Computed values

According to PBEsol+DMFT, Ti2TaV3C4 (P-3m1) has a computed band gap of 0.00 eV. At the HISS level, the nickel aluminum phosphide Ni₁₂AlP₃ (#123) shows a computed band gap of 0.00 eV. According to hybrid DFT (HSE06), YSc2Sb3 (I4/mmm) has a computed band gap of 0.00 eV. At the sX-LDA level, Al₂Bi₂Te₃S₃ (#6) shows a computed band gap of 0.69 eV. According to r2SCAN+SOC, Ca4Cu8SiGeAs6 (I-42m) has a computed band gap of 0.00 eV. According to rev-vdW-DF2, the V-Ru compound V₅Ru₃ (#123) has a computed band gap of 0.00 eV. At the vdW-DF3-opt2 level, the tantalum molybdenum nitride TaMoN (#129) ([001] axis strained uniaxially by -1%) shows a computed band gap of 0.00 eV. According to GW (G0W0 from r2SCAN), the copper cadmium tin sulfide Cu₂CdSnS₄ (#42) has a computed band gap of 0.36 eV. Experimentally, Cu2CdSnS4 (stannite, I-42m) has a band gap of 1.29 eV (direct). At the hybrid DFT (HSE06) level, the magnesium titanium fluoride MgTiF₆ (#148) shows a computed band gap of 6.94 eV. At the hybrid DFT (HSE06) level, the nickel silicide NiSi (#59) ([010]–[100] shear strain: +5.4%) shows a computed band gap of 0.00 eV. As measured, unstrained NiSi (Pnma) has a band gap of 0 eV (metallic, no gap). At the r2SCAN+rVV10 level, MnLaSbO₆ (#149) (biaxially strained by -1% in the (0001) plane) shows a computed band gap of 2.67 eV. At the PBEsol+DMFT level, SrVAsO6 (P312) shows a computed band gap of 2.40 eV.